We ran optB88-vdW//rev-vdW-DF2 on the reaction Ru(acac)2(CO)2* + O* → Ru(acac)(CO)2* + CH3C(O)2CHC(CH3)O* on Ru(0001) precovered with 5.0 O per nm² (1.59 nm² cell, acac: acetylacetonate) (remark: the same calculation in rev-vdW-DF2 missed its lab check on clean surfaces' barriers; a lower path, on which other bonds change too, may exist; only an estimate, as no saddle converged; the clean surface's cell may differ in width; the clean surface's value is doubtful) and found that its ETS(covered) − ETS(clean), both relative to the gas phase is 0.99 eV. When anti-site disordering in Al2Ti (Cmmm) (long-range order parameter 0.74, where 1 is ordered and 0 random, begun with parallel moments) is calculated with GGA-PBEsol (remark: relaxed without spin), the root mean square deviation (RMSD) of atomic positions from the lattice sites is 0.08 Å and the largest principal strain against the equal-volume perfect lattice in any cell, good to 2 points is 0.9 %. We ran r2SCAN ΔSCF on r2SCAN+rVV10 geometries on a surface F atom (bonded to C of the adsorbate; 0.3 Å above the adsorbate-free surface's top heavy atom) beside reacted CF2 (turned into CF3 (with F from the slab, on Si)) on fluorine-terminated (101) surface of α-cristobalite SiO2 with 4.9 F atoms/nm² (coverage 0.61 per nm²) (remark: its lab check passed, but had no case like this; other products may be lower) and found that its F 1s BE (vs. E_vac of the adsorbate-free surface, one-point calibration to experiment) is 693.62 eV. When the etch step *Al + *NH2 + HCl(g) → *Al-Cl + NH3(g) (HCl turning NH2 into NH3; once the site has reacted with 1 HCl) on NH2- and H-covered (10-10) face of AlN (one NH2 on each topmost aluminum, one H on each topmost nitrogen) (0.93 nm² cell) is calculated with HSE06-D3(BJ)//r2SCAN+rVV10 (remark: not checked against measurements; a better way to the gas may need less; includes a rearrangement after desorption; includes the relief of any strain from the step before), the E_des of the gaseous product is -2.02 eV. We ran r2SCAN on HSE06 geometries on a chlorine–titanium defect pair (Cl_C–Ti_Si) in 4H-carborundum (P63mc) (4H polytype, charge 0, spin 1/2, on the quasi-cubic site of C and the quasi-cubic site of Si, about Cs symmetry, nucleus: Ti with 4 C at 1.96 to 2.39 Å, 1 Cl at 2.41 Å and 1 Si at 2.64 Å, part of the defect and with the most spin) (remark: transition-metal guests' couplings missed their lab check; the ground state is unsure; much of the isotropic part may be the PAW potential's error; the orbital term is left out, and may be large; in a test radical the isotropic part was over 25% off the all-electron value) and found that its isotropic part of the ⁴⁷Ti hyperfine tensor is 21.9 MHz. We ran PBEsol (partly with r2SCAN force constants) + T-matrix and Boltzmann transport on nitrogen replacing oxygen (N_O) in wurtzite zinc monoxide (P63mc) (neutral, 1 unpaired electron, 1e20 defects/cm³, averaged over directions) (remark: the same calculation in r2SCAN missed its lab check; leaves out scattering by the defect's spin or reorientation; the change in the bonds probably reaches beyond the atoms calculated; sensitive to a small gap between the defect's levels) and found that its κL reduction at room temperature is 11 % and its increase in thermal resistivity at room temperature is 2.5 m K/kW. When wurtzite GaN with 25% Be and 25% Zr on the cation sublattice (stress-free, one quasi-random Ga24Be12Zr12N48 cell, uniform polarization reversal through the layered hexagonal structure) is calculated with r2SCAN+rVV10, the volume per cation at the transition state is 22.52 Å3, the ratio of lattice constants c/a at the transition state is 1.423 and the calculated energy gap (at the transition state) is 1.2 eV. We ran HSE06 on r2SCAN geometries on an O atom (bonded to 3 Ga at 1.87 to 1.95 Å) in amorphous Ga-Zn-O with Ga:Zn = 5:1 (defect-free, quenched sample 5) (remark: such values missed their lab check; a learned potential made the glass) and found that its nuclear quadrupole coupling constant C_Q of ¹⁷O is 5.88 MHz. We ran r2SCAN+rVV10 on Ir(111), with a quarter layer of O in fcc hollows (2×2), after adsorbing 15.7 F per nm² (1.02 nm² cell) (remark: a rebuilt layer, which a real surface needn't reach) and found that its pre-modification mean Bader charge, lifted surface Ir bonded to 5 added F is 0.09 e and its average Bader charge after modification on lifted surface Ir bonded to 5 added F is 2.41 e. When an O atom (bonded to 3 Zn at 1.85 to 1.89 Å) in amorphous In-Zn oxide (In:Zn = 1:3) (defect-free, quenched sample 6) is calculated with HSE06 on r2SCAN geometries (remark: such values missed their lab check; a learned potential made the glass), the nuclear quadrupole coupling constant C_Q of ¹⁷O is 4.81 MHz. We ran r2SCAN + one-dimensional multiphonon theory with HSE06 coupling on titanium replacing yttrium (Ti_Y) in cubic yttrium(III) oxide (Ia-3) (on the Y site with 6 O neighbours at a mean 2.28 Å, net spin 0 μB at charge +1 and 1 μB at charge 0) (remark: from an extrapolated curve; other routes probably dominate; such values missed their lab check badly, and real capture can be far faster) and found that its direct nonradiative multiphonon electron capture cross section at room temperature, initial charge state +1 is 7.8e-15 cm². We ran rev-vdW-DF2 on CH3CH(ads) → CH2CH(ads) + H(ads) on Al/Cu-terminated η2-CuAl(001) in the b < c < a axis setting (remark: this method missed its lab check) and found that its activation energy from the adsorbed reactant is 1.16 eV.